DFT results

According to ωB97M-V//ωB97X-D3(BJ), gaseous CuF(hfac) (name: fluoro(hexafluoroacetylacetonato)copper) (remark: not checked against measurements; the double hybrid and the other functionals disagree) has a vertical electron affinity (VEA) of 2.52 eV and an anion VDE of 4.02 eV.